Within GGA-PBEsol, substitutional tantalum on the titanium site (Ta_Ti) in a sheet of TiS2 (25% Ta) is found to have a work function Φ of 5.53 eV.